First-principles data

According to DFT-r2SCAN, Cd₃PbSe₃Te [Pmm2] ((010)-plane biaxial strain: +3%) has a lattice constant a of 4.613 Å, a lattice constant b of 8.837 Å, a lattice constant c of 6.634 Å, a density of 5.582 g/cm³, a mean distance to the nearest neighbour of 2.730 Å and a shortest distance from Se to its first shell of neighbours of 2.670 Å.